First-principles data

Calculations on La on Zr's site next to W on Hf's site in HfZrO4 (space group Pc) (polar orthorhombic phase, Hf and Zr in alternate (001) planes, charge 0, spin 1/2, about C1 symmetry, nucleus: O with 1 W at 2.09 Å, 2 Zr at 2.15 to 2.37 Å and 1 Hf at 2.22 Å, 2.09 Å from the atom with the most spin) with DD-PBE0 on HSE06 geometries yield a Fermi contact hyperfine coupling a_iso of ¹⁷O of 0.07 MHz, an axial component of the ¹⁷O hyperfine tensor, (A∥ − A_iso)/2 of -4.81 MHz, a ¹⁷O nuclear quadrupole coupling e²Qq/h of -2.17 MHz and a ∫(ρ↑ − ρ↓) dV over the atom's Voronoi cell of 0.040 electrons.
With r2SCAN molecular dynamics, we obtain for a primary Si recoil in Si2N2O (disilicon dinitride oxide) (sinoite structure, axes c < b < a, bonded to 3 N and 1 O, 200-atom cell at 0 K, kicked about 3° off [100], 59° from pointing at a bonded neighbour, on a line that passes 1.5 Å from the N atom 0.9 Å ahead) (remark: not checked against measurements; run without spin, though a magnetic state lies lower) a stored defect energy after relaxation (51.4 eV PKA) of 19.50 eV.
With rev-vdW-DF2, we obtain for AlI3 on Al3Ta(110) with Al termination and an F precoverage of 15.1 per nm² (1.4 nm² cell) (remark: this method missed its lab check on clean surfaces; the surface itself rearranges; the layer rearranges into a lower form than its reference; it may split as it lands; the layer has a lower arrangement that the search missed; the search may have missed a lower arrangement of the layer; may include a further rebuilding of the surface) an E_ads (negative if bound) of -0.53 eV.
Calculations on a single Ta adatom on W(110) under 3% of biaxial tension with r2SCAN+rVV10 yield a shortest interatomic distance to W at the equilibrium adsorption site (lowest in energy) of 2.52 angstrom, a h_ad at the global-minimum site (zero at the clean surface's outermost atom) of 1.86 angstrom, a net Bader charge at the lowest-energy adsorption site of 0.27 e and an abs(m_s) of the adatom from Hirshfeld partitioning, lowest-energy adsorption site of 0.00 μ_B.
Calculations on SiBrCl3* → SiBrCl2* + Cl* on the Si/Ti-terminated C54-TiSi2(131) surface (lattice parameters a < b < c) with harmonic transition-state theory on RPBE//rev-vdW-DF2 (remark: the reactant is unbound in this method, so this means little) yield a base-10 logarithm of the forward reaction rate constant in s⁻¹ at 200 °C of 12.6, a base-10 logarithm of the forward reaction rate constant in s⁻¹ at 300 °C of 12.6 and a base-10 logarithm of the forward reaction rate constant in s⁻¹ at 400 °C of 12.6.
Calculations on the band of the bend of OH bonded to Hf and La (mixed with the bend of OH bonded to three La; one mode per cell) at the reacting site after the step O-H* + O-HfCl3* → (O)2HfCl2* + HCl (earlier: HfCl4 binds at O-H and loses Cl as HCl) on (0001)-oriented hexagonal La2O3 with a hydroxylated surface (OH coverage: 10.0 nm⁻²) (1.2 nm² cell) with rev-vdW-DF2 (remark: not checked against measurements; one of several forms of this termination; the product may have lower forms) yield an IR intensity per cell with the field normal to the surface of 0.2 km/mol.
With HSE06 ΔSCF on r2SCAN geometries, we obtain for a Te–Be defect pair (Te_As–Be_Al) in zinc-blende aluminum arsenide (space group F-43m) (charge 0, atom: Al with 3 As at 2.44 Å and 1 Te at 2.67 Å, 2.7 Å from the defect) (remark: such values missed their lab check, which had only other elements; one k-point can split like atoms by about 0.3 eV) an Al 2p BE shift vs. pristine crystal of 0.25 eV.
Calculations on a Si atom (bonded to 3 C at 1.89 to 1.95 Å and 1 Si at 2.51 Å; 1.5 Å from the defect's centre; 1.1 Å into the 4H-SiC from the interface) at an O vacancy (charge 0; 0.3 Å into the amorphous SiO2 from the interface) in a stack of SiO2 on 4H-SiC(1-100) with HSE06 ΔSCF (remark: atoms' shifts narrowly missed their lab check; one small model of the interface; the frozen core made Si's shifts 12% too large in test molecules) yield a Si 2p CLS vs. the same atom with the defect absent of -0.57 eV.